Simulation summary

Calculations on Cu₂Pd (space group C2/m, No. 12) (-1.2% uniaxial strain along [100]) with MACE-MPA-0 (machine-learned potential) (remark: without LO-TO splitting) yield a maximum zone-center phonon frequency (no LO-TO splitting) of 225 cm^-1.
With r2SCAN, we obtain for TaWMo4 (space group Cmmm) (-1% biaxial strain in the (010) plane) (remark: without LO-TO splitting) a maximum zone-center phonon frequency (no LO-TO splitting) of 287 cm^-1.